DFT results

r2SCAN+U run on TlHgPuBr6 (P-31c) finished: magnetic moment per atom = 0.56 μ_B/atom
r2SCAN run on Ru2AlSr6O12 (C2/m) finished: magnetic moment per atom = 0.00 μ_B/atom